Simulation summary

Ga1 N1, hydrogen interstitial defect (Hᵢ), charge 0, spin 1/2, about C3v symmetry, nucleus: N with 4 Ga at 1.94 to 1.96 Å, 2.43 Å from the atom with the most spin, mean of 3 alike by r2SCAN on HSE06 geometries (remark: this charge is never the stable one) -> ¹⁴N nuclear quadrupole coupling constant -0.09 MHz, integrated spin magnetization in the atom's Voronoi volume 0.045 electrons
β-Si₃N₄, silicon–nitrogen divacancy (VSi–VN), charge +1, spin 1, on the N site with 3 Si at a mean 1.73 Å, about C1 symmetry, nucleus: N with 3 Si at 1.70 to 1.74 Å, 4.83 Å from the atom with the most spin, mean of 2 alike by r2SCAN on HSE06 geometries -> ¹⁴N nuclear quadrupole coupling constant -2.16 MHz, integrated spin magnetization in the atom's Voronoi volume 0.050 electrons